First-principles data

graphite(0001), one impact of a neutral 30 eV Ar atom, incident along the normal, aimed at a point 0.1 Å from the middle of the widest gap between the top atoms, on a line that passes 1.32 Å from C at the top and 1.36 Å from C at the top, slab at 0 K, depths below the host's highest atom, negative above it by r2SCAN molecular dynamics (remark: one trajectory, not a mean) → ΔPE at 1.1 fs -0.02 eV, ΔPE at 6.5 fs 0.46 eV, ΔPE at 12 fs 3.78 eV, ΔPE at 18.4 fs 14.34 eV, ΔPE at 20 fs 16.63 eV, ΔPE at 43.9 fs 18.81 eV
baddeleyite-type hafnium(IV) oxide, Ti_Hf-F_O, lowest-energy configuration for each charge state by r2SCAN meta-GGA (remark: not checked against measurements) → charge-state transition level (−1/0) referenced to the VBM 4.11 eV, dε(0/-1)/dP, referenced to the VBM 31 meV/GPa, d[E_C − ε(0/-1)]/dP -26 meV/GPa